PET-OMat-S+D3(BJ) (machine-learned potential) predicts that Ba1 Ca2 N1 Sb1 [No. 123] has a Hill-averaged shear modulus G_H of 39.72 GPa, an E_Hill of 94.97 GPa, an elastic tensor component C11 of 108.1 GPa, an elastic tensor component C12 of 43.08 GPa, an elastic tensor component C13 of 15.59 GPa and an elastic tensor component C33 of 106.1 GPa.
DFT (r2SCAN) gives Al3 As3 Ga1 Sb1 [No. 160] a formation energy from the elements of -0.47 eV/atom.
DFT (PBE) predicts that As1 Ga2 N1 [No. 8] has a lattice parameter a of 6.311 Å, a lattice parameter b of 3.630 Å, a c-axis lattice parameter of 6.445 Å, a calculated density of 5.438 g cm⁻³, a mean NN distance of 2.117 Å and a mean bond length at the N site for 4-fold coordination of 2.117 Å.
mBJ predicts that S5 Se1 Zn6 [No. 156] has a calculated largest E_g near the Fermi energy of 3.152 eV and a calculated energy separation between the highest filled and lowest empty states of 3.152 eV.
DFT (PBE) predicts that Sn [No. 64] has a lattice parameter a of 10.41 Å, a lattice parameter b of 6.646 Å and a c-axis lattice parameter of 6.472 Å.
DFT-LDA predicts that Al2 As2 In2 P1 Sb1 [No. 65] (remark: doubtful: it includes the strain energy of another functional's geometry) has an alloy formation enthalpy from the Cmmm parent compounds In4PAs2Sb and Al4PAs2Sb of 58.38 meV per atom.
DFT (r2SCAN) gives a (10-10)-oriented wurtzite AlN surface (slab thickness = 13.5 Å) a calculated minimum direct band gap of 3.347 eV. In the lab, bulk AlN (wurtzite, P63mc) shows a band gap of 6.28 eV (300 K).
SevenNet-l3i5 (machine-learned potential) predicts that Cl3 Eu2 F1 [No. 224] has a V/N of 25.9 A^3/atom.